bare MgO(100), surface O atom (bonded to 4 Mg, and to B of the adsorbate; 0.5 Å above the adsorbate-free surface's top heavy atom) beside intact adsorbed BCl3, coverage 0.71 per nm²
functional: r²SCAN+rVV10
remark: a bond of the surface opens
d_min(O–Mg): 2.24 Å
maximum O–Mg bond length: 2.29 Å
O–B(ads) bond length: 1.42 Å